DFT results

organosilicate glass (SiCOH) with CH3/Si = 1 (Si$_{22}$C$_{22}$O$_{33}$H$_{66}$ model), reaction Si-CH3 + HBr → Si-Br + CH4 of one molecule with one Si-CH3 bond, typical-bond average, N = 3 by rev-vdW-DF2 on r2SCAN+rVV10 geometries (remark: barely checked against measurements; the glass is a bond-switching model; probably about 0.2 eV too low, to judge by coupled cluster on molecules) => transition-state energy (relative to the free gas and the empty glass) 1.56 eV, activation barrier (from the molecule's lowest state beside the bond) 1.78 eV
amorphous GeSe2, reaction Ge-Se + HBr → Ge-Br + H-Se of one molecule with one Ge-Se bond, at one 2.44 Å bond picked for a low product, with the attacked Ge bonded to 2 Se, and the leaving Se to 2 Ge at an angle of 94° to the bond by rev-vdW-DF2 on r2SCAN+rVV10 geometries (remark: barely checked against measurements; a learned potential made the glass; probably about 0.2 eV too low, to judge by coupled cluster on molecules; leaves out any barrier to the bond's final parting) => transition-state energy (relative to the free gas and the empty glass) 0.24 eV, activation barrier (from the molecule's lowest state beside the bond) 0.37 eV